PdNi2 (P-3m1) by DFT-PBE => density of states within about 0.2 eV of the Fermi level 1.693 states/eV per atom, mean Fermi velocity 2.491 10⁵ m/s, spin polarisation near the Fermi level -77.17 %, shear modulus (Hill average) 75.92 GPa, Young's modulus (Hill average) 199.7 GPa, elastic constant C11 295.1 GPa